Relaxed structures from a DFT study of the reaction MoF6* → MoF5* + F* on Si-terminated Mo3Si(110) precovered with 7.4 Cl per nm²

They can include metastable forms and reference structures, such as a clean host or a free molecule. Learned potentials proposed many of the starting structures, and made any amorphous part.

A slab (Cl10Mo48Si24), relaxed in rev-vdW-DF2 with the first 32 atoms held:
82
Lattice="11.9807 0 0 -3.9936 11.2955 0 0 0 25" pbc="T T F"
Si 5.99 0 6
Si 9.984 1.412 6
Si 1.997 2.824 6
Si 5.99 4.236 6
Si -1.997 5.648 6
Si 1.997 7.06 6
Si 5.99 8.472 6
Si -1.997 9.884 6
Mo 0.499 0.706 6.865
Mo 3.494 0.706 6.865
Mo -0.499 3.53 6.865
Mo 8.486 3.53 6.865
Mo 4.493 6.354 6.865
Mo 7.488 6.354 6.865
Mo 0.499 9.178 6.865
Mo 3.494 9.178 6.865
Mo 7.987 0.706 7.729
Mo 5.99 2.118 7.729
Mo 3.994 3.53 7.729
Mo 1.997 4.942 7.729
Mo 0 6.354 7.729
Mo -1.997 7.766 7.729
Mo 7.987 9.178 7.729
Mo 5.99 10.589 7.729
Mo 1.498 2.118 8.594
Mo 10.483 2.118 8.594
Mo 6.489 4.942 8.594
Mo 9.485 4.942 8.594
Mo 2.496 7.766 8.594
Mo 5.491 7.766 8.594
Mo -1.498 10.589 8.594
Mo 1.498 10.589 8.594
Si 11.964 0.011 9.42
Si 8.005 2.812 9.428
Si 0.012 4.253 9.427
Si 3.977 5.657 9.413
Si 0.023 8.459 9.421
Si 4.012 9.907 9.418
Si 3.997 1.428 9.457
Si 7.997 7.067 9.464
Mo 6.533 0.788 10.304
Mo 5.456 3.468 10.338
Mo 2.554 3.614 10.34
Mo -1.44 6.43 10.337
Mo -2.536 9.123 10.33
Mo 6.56 9.242 10.318
Mo 9.428 0.643 10.414
Mo 1.43 6.259 10.433
Mo 2 0.679 11.095
Mo 0.016 2.135 11.111
Mo 9.991 3.544 11.128
Mo 7.957 4.925 11.104
Mo 5.99 6.338 11.141
Mo 4.008 7.777 11.08
Mo 2.018 9.21 11.101
Mo -0.008 10.596 11.129
Mo 3.675 5.122 12.028
Mo -0.401 7.992 12.016
Mo 7.649 10.716 12.028
Mo 4.473 2.03 12.108
Mo 7.551 2.275 12.072
Mo 8.414 7.718 12.118
Mo 4.315 10.383 12.074
Mo 0.302 4.67 12.216
Si 6.022 0.092 12.693
Si 1.995 2.773 12.653
Si 9.929 5.639 12.659
Si 2.053 7.14 12.734
Si 6.064 8.469 12.695
Si 10.016 1.486 12.76
Si 6.002 4.216 12.863
Si -2.002 9.89 12.856
Cl 11.265 0.46 14.328
Cl 3.256 6.03 14.338
Cl 0.645 7.923 14.329
Cl 8.601 2.212 14.405
Cl 3.117 2.342 14.441
Cl 9.155 6.562 14.45
Cl 4.908 9.391 14.383
Cl 0.236 4.586 14.578
Cl 6.224 4.604 14.928
Cl -1.739 10.222 14.927
